First-principles data

## (101)-oriented alpha-cristobalite SiO₂ with 4.9 Q3 Si-OH surface sites per nm², band of the C-H stretch of CH bonded to two C and Ru (the lower in wavenumber of 2 such; 3 modes per cell) at the reacting site after the step Ru(chd)(CO)3 → Ru(chd)(CO)2* + CO (chd = 1,3-cyclohexadiene), 1.6 nm² cell
rev-vdW-DF2 results
remark: the product may have lower forms
mean bond distance of the stretching bonds: 1.096 Å

## otherwise H-covered Si(001)-2×1, band of the Si-Cl stretch of Cl bonded to Si (one mode per cell) at the reacting site before the step Cl* + H* → HCl(g) (with one atom from each of two neighbouring top atoms that aren't dimerised (SiH-Cl and SiH-H); each site atom also has an outer H), 2.4 nm² cell
GGA-PBEsol results
mean bond distance of the stretching bonds: 2.078 Å

## pristine Ru(0001) slab, band of the symmetric N-C stretch of CH3 bonded to N (one mode per cell) at the reacting site before the step NMe2* → NMe* + CH3* (earlier: NMe2 is adsorbed alone), 1.0 nm² cell
GGA-PBEsol results
mean bond distance of the stretching bonds: 1.458 Å

## (0001)-oriented β-Si₃N₄ with 6.0 OH and 6.0 NH surface species per nm², band of the antisymmetric C-H stretch of CH3 bonded to Si (6 modes per cell) at the reacting site after the step O-H* + SiMe3(NMe2) → O-SiMe3* + HNMe2, 1.5 nm² cell
GGA-PBEsol results
remark: the product may have lower forms
mean bond distance of the stretching bonds: 1.104 Å

## a-InGaZnO₄ with 6.9 surface OH sites per nm², band of the Ga-O stretch of OH bonded to Ga (one mode per cell) at the reacting site before the step O-H* + Si2Cl6 → O-Si(SiCl3)Cl2* + HCl (SiCl3 = trichlorosilyl), 1.2 nm² cell
GGA-PBEsol results
remark: one small patch, and a learned potential made the glass
mean bond distance of the stretching bonds: 1.785 Å

## bare m-HfO₂(-111), band of the Si-N stretch of N bonded to two C, Hf and Si (mixed with the symmetric Si-C stretch of CH3 bonded to Si; symmetric N-C stretch of CH3 bonded to N; one mode per cell) at the reacting site after the step SiMe2(NMe2)2 → SiMe2(NMe2)* + NMe2*, 1.3 nm² cell
GGA-PBEsol results
remark: the product may have lower forms
mean bond distance of the stretching bonds: 1.813 Å